Ti₂O(0001) deposited on AlSb(111)A, lattice match 2 by r²SCAN+rVV10 → minimum interfacial distance 2.67 Å, interface dipole potential 1.09 eV
HoRh(110) deposited on AlN(101̄0) by r²SCAN+rVV10 → minimum interfacial distance 2.30 Å, interface dipole potential -0.0337 eV
Si(111) deposited on Mg₂Si(111) by r²SCAN+rVV10 → minimum interfacial distance 2.52 Å
Fm-3m Pt(111) on F-43m CuI(110) by r²SCAN+rVV10 → minimum interfacial distance 2.48 Å, interface dipole potential 1.25 eV